We ran TASK on interstitial O near the a-HfO2/a-In2O3 interface (3.4 Å into the amorphous HfO2 from interface 2, bonded to 3 Hf + 1 O at charge 0, bonded to 3 Hf at charge -2) (remark: one site in one model; a metastable level in HSE06; its depth differs with its charge; the same calculation in HSE06 missed its lab check) and found that its E(-1/-2) − EV, with EV of amorphous In2O3 is 1.22 eV.